{"formula": "tetragonal WSi₂", "sg": "I4/mmm", "case": "Ti diffusion by exchange with a vacancy, on the W sublattice, in a pair with one W vacancy", "xc": "PBEsol on r2SCAN geometries", "remark": "not checked against measurements; may not be converged with the cell's size", "solute-vacancy binding energy (positive if they attract) [eV]": 0.03}